First-principles data

compound & symmetry & case & functional & result \\
\hline
Co2PdNi2 & I4/mmm & (110) surface, 5.4 Å film & r2SCAN & work function Φ 4.8 eV \\
orthorhombic MgY$_2$(001) surface & Cmcm, orthorhombic & 13.5 Å film & PBEsol & calculated energy gap 0.0 eV \\
RbK2TlCl4 & P2/m & Br substituting for Cl (next to 3 K, 1 Rb and 2 Tl), 1 in 16 & r2SCAN+rVV10 & calculated widest DOS gap near the Fermi level E$_F$ 4.454 eV; calculated electronic gap between occupied and empty levels 4.454 eV \\
monoclinic vanadium(III) oxide(100) surface & C2/m, monoclinic & 9.9 Å film & PBEsol+DMFT & largest paramagnetic-state d-shell local moment at long times 0.683 Bohr magnetons; largest unscreened (instantaneous) d-shell local moment 1.796 Bohr magnetons; ratio of the quasiparticle effective mass to the band mass 1.793 \\